When Cu3AgBe2 (Imm2) is calculated with r2SCAN, the density is 7.74 g/cm³, the energy above competing phases is 106 meV/atom, the cohesive energy is 3.66 eV/atom and the states at Fermi level is 0.29 per eV per atom.